1. Si(110) with a single fluorine atom chemisorbed on each first-layer silicon atom, etch step (*Si)(*SiF)2SiF + H2O(g) → (*Si)(*SiF)SiF(OH) + *SiHF (H2O breaking the Si-Si chain bond), lateral cell size: 1.25 nm²: transition-state theory on HSE06-D3(BJ)//r2SCAN+rVV10 with a CCSD(T) cluster correction (remark: r2SCAN+rVV10 missed its lab check on barriers) log10 of the rate of crossing the barrier in s⁻¹ (from the gas at 1 Torr, per free site, 25 °C) -46.9, log10 of the rate of crossing the barrier in s⁻¹ (from the gas at 1 Torr, per free site, 250 °C) -25.7, log10 of the rate of crossing the barrier in s⁻¹ (from the gas at 1 Torr, per free site, 600 °C) -14.2, log10 of the rate constant of crossing the barrier in s⁻¹ (from the adsorbed state, 25 °C) -41.6, log10 of the rate constant of crossing the barrier in s⁻¹ (from the adsorbed state, 250 °C) -18.6, log10 of the rate constant of crossing the barrier in s⁻¹ (from the adsorbed state, 600 °C) -6.4
2. clean Ge(111)-(2×2) with adatoms, reaction SiH2Cl2(g) → SiHCl2* + H* (dissociative adsorption; SiHCl2 goes to the Ge rest atom and H to the Ge adatom) at an adatom and the nearest rest atom (bare Ge and bare Ge), 1.66 nm² simulation cell: transition-state theory on RPBE//r2SCAN+rVV10 (remark: r2SCAN+rVV10 missed its lab check on barriers) log10 of the rate of crossing the barrier in s⁻¹ (from the gas at 1 Torr, per free site, 300 °C) -8.2, log10 of the rate of crossing the barrier in s⁻¹ (from the gas at 1 Torr, per free site, 400 °C) -6.8, log10 of the rate of crossing the barrier in s⁻¹ (from the gas at 1 Torr, per free site, 500 °C) -5.8
3. amorphous SiO2 with a surface F coverage of 4.1 nm⁻², etch step (*O)2SiF2 + CHF3(g) → (*O)SiF3 + *OCHF2 (CHF3 breaking the Si-O back bond), at the Si atom initially bonded to two F (1.56, 1.58 Å) and two O (1.60, 1.61 Å), 1.61 Å bond cleaved, 1.45 nm² surface cell: transition-state theory on RPBE//r2SCAN+rVV10 (remark: r2SCAN+rVV10 missed its lab check on barriers; one patch of a glass that a learned potential made; one site of one small amorphous model; the surface is metastable, as it has a lower form) log10 of the rate of crossing the barrier in s⁻¹ (from the gas at 1 Torr, per free site, 25 °C) -48.3, log10 of the rate of crossing the barrier in s⁻¹ (from the gas at 1 Torr, per free site, 250 °C) -26.9, log10 of the rate of crossing the barrier in s⁻¹ (from the gas at 1 Torr, per free site, 600 °C) -15.3
4. otherwise H-covered Si(001)-2×1, reaction SiH2Cl2(g) → SiHCl2* + H* (dissociative adsorption) at the two atoms of one dimer (bare Ge and bare Ge), 2.36 nm² cell: transition-state theory on HSE06-D3(BJ)//r2SCAN+rVV10 (remark: r2SCAN+rVV10 missed its lab check on barriers) log10 of the rate of crossing the barrier in s⁻¹ (from the gas at 1 Torr, per free site, 400 °C) 1.3, log10 of the rate of crossing the barrier in s⁻¹ (from the gas at 1 Torr, per free site, 600 °C) 1.3, log10 of the rate of crossing the barrier in s⁻¹ (from the gas at 1 Torr, per free site, 800 °C) 1.4, log10 of the rate of crossing the barrier in s⁻¹ (from the gas at 1 Torr, per free site, 1000 °C) 1.5, log10 of the rate constant of crossing the barrier in s⁻¹ (from the adsorbed state, 400 °C) 8.5, log10 of the rate constant of crossing the barrier in s⁻¹ (from the adsorbed state, 600 °C) 9.3